Simulation summary

Within HSE06 ΔSCF on r2SCAN+rVV10 geometries, a C atom (bonded to 2 H, C and Al; one of 2 alike) of intact adsorbed AlEt3 on bare monoclinic-phase HfO2 (001) substrate (adsorption density 0.95 nm⁻²) (remark: not checked against measurements; the surface is metastable, as it has a lower form; at best metastable, as a reacted form is lower) is found to have a core-level C 1s binding-energy shift (relative to C bonded to 2 H, C and Al in gaseous AlEt3) of -0.64 eV.
A C atom (bonded to 3 H and N, and to Rh of the surface) of intact adsorbed Ta(NMe2)5 on bare (111)-oriented rhodium surface (adsorption density 1.01 nm⁻²) was studied in PBEsol ΔSCF on r2SCAN+rVV10 geometries (remark: not checked against measurements; at best metastable, as a reacted form is lower), where its core-level C 1s binding-energy shift (relative to C bonded to 3 H and N in gaseous Ta(NMe2)5, after adding the adsorbate-free surface's work function) equals -0.20 eV.